Computed values

[SevenNet-0 (machine-learned potential)] Hg4SeTe2S [Aem2, no. 39], -1.5% biaxial strain parallel to (001): volume = 33 Å³ per atom